Q: What does r2SCAN meta-GGA give for Ti12Al3CdP2 (space group P-6)?
A: The formation energy is -0.54 eV per atom.

Task: estimate the DFT (PBEsol) result for orthorhombic TiScN (space group Pnma) (remark: without LO-TO splitting).
Answer: highest zone-center phonon 591 cm⁻¹